Simulation summary

Ga3PBi2(100) in Imm2, 6.4 Å film by DFT (LDA) (remark: doubtful) → density of states within about 0.2 eV of the Fermi energy 0.112 states/eV per atom
Ni2Pt in Immm by DFT (PBEsol) → density of states within about 0.2 eV of the Fermi energy 1.488 states/eV per atom, average band velocity magnitude at EF 2.724 10⁵ m/s, spin polarization ratio near the Fermi energy -68.03 %, maximum atom-resolved spin moment 0.710 μ_B
β-SrSi2 in I41/amd, (110) surface, 7.8 Å film by DFT (r2SCAN) → density of states within about 0.2 eV of the Fermi energy 0.463 states/eV per atom
PtPd2 in I4/mmm by DFT (PBE) → density of states within about 0.2 eV of the Fermi energy 2.091 states/eV per atom, average band velocity magnitude at EF 2.863 10⁵ m/s
NbS2 in P-3m1, ultrathin sheet, 3 layers by PBE+D2 → density of states within about 0.2 eV of the Fermi energy 0.558 states/eV per atom
TiSi in Cmmm by DFT (PBE) → density of states within about 0.2 eV of the Fermi energy 0.567 states/eV per atom, average band velocity magnitude at EF 4.454 10⁵ m/s
GaIn(110) in Pm-3m, 12.5 Å film by DFT (PBEsol) (remark: doubtful) → density of states within about 0.2 eV of the Fermi energy 0.510 states/eV per atom
CrB-type ScSi by DFT (PBE) → density of states within about 0.2 eV of the Fermi energy 0.518 states/eV per atom, average band velocity magnitude at EF 4.301 10⁵ m/s